Simulation summary

We ran r²SCAN on Rh4Al in I4/m and found that its (ρλ)_max (worst transport axis) is 10.6 ×10⁻¹⁶ Ω m².
When Sc2ZnGa2 in P4/mbm is calculated with r²SCAN, the (ρλ)_max (worst transport axis) is 18.7 ×10⁻¹⁶ Ω m².
When TiWP2 in Imm2 is calculated with r²SCAN, the (ρλ)_max (worst transport axis) is 245 ×10⁻¹⁶ Ω m².
We ran r²SCAN on Ba2NiRhGa6 in R-3m and found that its (ρλ)_max (worst transport axis) is 35.9 ×10⁻¹⁶ Ω m².
When GdYB8 in Cmmm is calculated with r²SCAN, the (ρλ)_max (worst transport axis) is 47.9 ×10⁻¹⁶ Ω m².
We ran r²SCAN on BaMnCuAs2 in I-4m2 and found that its (ρλ)_max (worst transport axis) is 48.0 ×10⁻¹⁶ Ω m² and its transport spin polarization is 100 %.
When LaMg4Ir in Pmma is calculated with r²SCAN, the (ρλ)_max (worst transport axis) is 31.5 ×10⁻¹⁶ Ω m².
We ran r²SCAN on Ca2YHfP4 in P2/m and found that its (ρλ)_max (worst transport axis) is 45.1 ×10⁻¹⁶ Ω m².
We ran r²SCAN on Sc4Ni2PdIn in R-3m and found that its (ρλ)_max (worst transport axis) is 16.9 ×10⁻¹⁶ Ω m².
We ran r²SCAN on Tb2Cu2In in P4/mbm and found that its (ρλ)_max (worst transport axis) is 19.1 ×10⁻¹⁶ Ω m².
We ran r²SCAN on YSc2MgRh4 in R-3m and found that its (ρλ)_max (worst transport axis) is 16.4 ×10⁻¹⁶ Ω m².
We ran r²SCAN on NP-LaPtSn and found that its (ρλ)_max (worst transport axis) is 30.1 ×10⁻¹⁶ Ω m².
We ran r²SCAN on La3Cu4In7 in C2/m and found that its (ρλ)_max (worst transport axis) is 38.2 ×10⁻¹⁶ Ω m².
We ran r²SCAN on BaPd2InSb in P4/nmm and found that its (ρλ)_max (worst transport axis) is 19.8 ×10⁻¹⁶ Ω m².
When Y3IrB7 in Cmcm is calculated with r²SCAN, the (ρλ)_max (worst transport axis) is 38.7 ×10⁻¹⁶ Ω m².
When MoGaAl4 in P6322 is calculated with r²SCAN, the (ρλ)_max (worst transport axis) is 30.1 ×10⁻¹⁶ Ω m².
When Mg2GaSn2 in Cmc21 is calculated with r²SCAN, the (ρλ)_max (worst transport axis) is 25.6 ×10⁻¹⁶ Ω m².
We ran r²SCAN on VCrIr2 in P4/mmm and found that its (ρλ)_max (worst transport axis) is 13.5 ×10⁻¹⁶ Ω m².
When Ti2Co2Pt in Cmcm is calculated with r²SCAN, the (ρλ)_max (worst transport axis) is 119 ×10⁻¹⁶ Ω m².
We ran r²SCAN on SrMg3In4 in P4/mmm and found that its (ρλ)_max (worst transport axis) is 13.8 ×10⁻¹⁶ Ω m².
We ran r2SCAN+rVV10 on Sn2Te2Se in R-3m and found that its (ρλ)_max (worst transport axis) is 27.3 ×10⁻¹⁶ Ω m².
We ran r²SCAN on La5Au2In in I4/mcm and found that its (ρλ)_max (worst transport axis) is 27.0 ×10⁻¹⁶ Ω m² and its transport spin polarization is -11 %.
When HfCrSb4 in Cm is calculated with r²SCAN, the (ρλ)_max (worst transport axis) is 51.1 ×10⁻¹⁶ Ω m².
When Zr2PdPtCu2In2 in P-4m2 is calculated with r²SCAN, the (ρλ)_max (worst transport axis) is 22.3 ×10⁻¹⁶ Ω m².
We ran r²SCAN on YAu2ZnGa2 in P-3m1 and found that its (ρλ)_max (worst transport axis) is 15.2 ×10⁻¹⁶ Ω m².
We ran r²SCAN on CuAgAu4 in C2/m and found that its (ρλ)_max (worst transport axis) is 10.9 ×10⁻¹⁶ Ω m².
We ran r²SCAN on Rh2In9 in P21/c and found that its (ρλ)_max (worst transport axis) is 37.5 ×10⁻¹⁶ Ω m².
We ran r²SCAN on Sc6RuGe2 in P-62m and found that its (ρλ)_max (worst transport axis) is 54.2 ×10⁻¹⁶ Ω m² and its transport spin polarization is 4 %.
When MoRh2Zn2 in Cmmm is calculated with r²SCAN, the (ρλ)_max (worst transport axis) is 12.6 ×10⁻¹⁶ Ω m².
We ran r²SCAN on Ni7Sn3 in C2/m and found that its (ρλ)_max (worst transport axis) is 19.7 ×10⁻¹⁶ Ω m².
We ran r²SCAN on Ni5Sb in Cmmm and found that its (ρλ)_max (worst transport axis) is 12.1 ×10⁻¹⁶ Ω m² and its transport spin polarization is 44 %.
When SrPd4Si in Pmma is calculated with r²SCAN, the (ρλ)_max (worst transport axis) is 35.4 ×10⁻¹⁶ Ω m².